Computed values

We ran SevenNet-0 (machine-learned potential) on cubic IrY (Pm-3m, cubic) (using the LuIr cell parameters) and found that its Hill shear modulus is 37.75 GPa, its polycrystalline Young's modulus (Hill) is 105.8 GPa, its elastic modulus C11 is 207.0 GPa, its elastic modulus C12 is 164.2 GPa, its elastic modulus C44 is 55.20 GPa and its polycrystalline Poisson's ratio ν (Hill average) is 0.401.